When the (110) facet of tetragonal Pt8Sn (I4/mmm) (slab thickness = 11.8 Å) is calculated with GGA-PBEsol, the γ_surf is 2.2 J m⁻².